Calculated properties

We ran B3LYP-D4/C-PCM with 12 explicit outer waters on [Au(NO3)(OH)]⁻(aq) (linear, singlet, ligand bound by 1 O; ligand, in any protonation state: nitrate) and found that its mean length of the bonds between Au and ligand O is 2.067 Å, its mean bond length ⟨Au–OH⟩ is 2.012 Å, its n_HB donated to outer-shell waters is 1 and its number of H-bonds accepted from outer-shell waters is 5.